First-principles data

SnGe₃O₈ in C2/m, -1% uniaxial strain parallel to [001] by DFT (LDA) -> conduction-band effective mass 0.23 m_e
AlGaO₃ in R3̄, at a pressure of 4.5 GPa by DFT-PBEsol -> conduction-band effective mass 0.33 m_e
ZnSn2GeO4 in Cm by rev-vdW-DF2 -> conduction-band effective mass 0.97 m_e
ScAuO₂ in P6₃/mmc by GLLB-SC -> conduction-band effective mass 0.66 m_e